Computed values

According to r2SCAN+rVV10//rev-vdW-DF2, the reaction Ta(NH2)Cp(CO)2* → TaCp(NH)(CO)2* + H* on N-terminated ε-TaN(10-11) (remark: the same calculation in rev-vdW-DF2 missed its lab check) has an activation barrier from the adsorbed reactant of 0.34 eV.
At the r2SCAN+rVV10//rev-vdW-DF2 level, H loss from SiH$_{3}$Cl* to give SiH$_{2}$Cl* and H* on the Si-terminated (111) facet of CoSi$_{2}$ already carrying 9.9 Cl adatoms per nm² (cell cross-section 1.12 nm^2) (remark: the same calculation in rev-vdW-DF2 missed its lab check on clean surfaces' barriers; the surface itself rearranges; the layer has a lower arrangement that the search missed; the layer rearranges into a higher form than its reference, and a lower one may exist; may include a further rebuilding of the surface; DFT didn't follow the whole path) shows an activation barrier from the adsorbed reactant of 2.06 eV.
According to RPBE//rev-vdW-DF2, the reaction Ru(CH2CHCH2)2(cod)* → Ru(CH2CHCH2)(cod)* + CH2CHCH2* on Ru(0001) precovered with 7.5 NH per nm² (1.59 nm² cell, cod: 1,5-cyclooctadiene) (remark: the layer has a lower arrangement that the search missed; the reactant is unbound in this method, so this means little) has an activation barrier from the adsorbed reactant of 1.70 eV.
According to r2SCAN+rVV10//rev-vdW-DF2, *RhH(PF$_{3}$)$_{4}$ → *Rh(PF$_{3}$)$_{4}$ + *H on PF$_{3}$*-precovered Rh(111), 1.9 PF$_{3}$* nm⁻² (cell cross-section 1.57 nm^2) (remark: the same calculation in rev-vdW-DF2 missed its lab check on clean surfaces' barriers; the slab's lower magnetic state isn't used) has an activation barrier from the adsorbed reactant of 0.12 eV and an energy of the transition state relative to the gas-phase reactant of -2.90 eV.